{"compound": "a-InGaZnO4 (cooling rate 270 K/ps)", "system": "O atom (bonded to 1 In and 2 Ga; to 1 In, 1 Ga and 1 Zn without the defect; 2.35 Å from the defect) at an O vacancy holding two H (charge +2; as one H on metal and a hydroxyl; the missing O was bonded to 2 In and 2 Zn; nearest metals Zn at 1.7 Å, Zn at 1.9 Å, In at 2.9 Å, In at 3.4 Å and Ga at 3.5 Å)", "method": "LAK on r2SCAN geometries", "remark": "such values missed their lab check; a learned potential made the glass; includes a lasting rearrangement of the glass", "nuclear quadrupole coupling constant C_Q of ¹⁷O [MHz]": 5.22}